Calculated properties

triclinic CuTiPS$_{5}$ [P$\bar{1}$] by r2SCAN+rVV10 -> P–S nearest-neighbor distance 1.96 angstrom, Cu–S nearest-neighbor distance 2.24 angstrom, Ti–S nearest-neighbor distance 2.34 angstrom